DFT results

the aqueous cleavage of the Si-N bond of Si(NHSiH3)2(OH)-NHSiH3 (a cluster model of silicon nitride) by water (helped by NH3), 3 further explicit waters, etchant at 1 mol/L, associative path / ωB97M-V/SMD//B3LYP-D4 (remark: this method missed its lab check) / free energy of the pre-reaction complex with respect to the isolated reactants at 25 °C: 22.4 kJ/mol / relative Gibbs energy of TS1 (Si-O formation, 25 °C, separated reactants taken as zero): 59.2 kJ/mol / Gibbs free energy of the first intermediate (adduct) relative to the separated reactants at 25 °C: 58.6 kJ/mol / Gibbs free energy change from the isolated reactants to the second transition state (hydrogen transfer) at 25 °C: 63.0 kJ/mol / G$_{rel}$ of intermediate 2 (adduct, 25 °C, reference: reactants at infinite separation): 61.8 kJ/mol / Gibbs energy ΔG of transition state 3 (hydrogen transfer step) with respect to infinitely separated reactants at 25 °C: 70.5 kJ/mol
hydrolytic cleavage of the Si-Si bond of SiH$_2$(SiH$_3$)-SiH$_3$ in liquid water (cluster model for Si), direct mechanism in pure water, no adduct, 3 extra explicit H2O / ωB97M-V/SMD//B3LYP-D4 (remark: this method missed its lab check) / free energy of the pre-reaction complex with respect to the isolated reactants at 25 °C: 19.4 kJ/mol / ΔG$_{TS}$ vs. isolated reactants (Si–O formation + Si–Si scission + 4 H transfers, T = 25 °C): 130.7 kJ/mol / Gibbs free energy change from the separated reactants to the product complex at 25 °C: -45.0 kJ/mol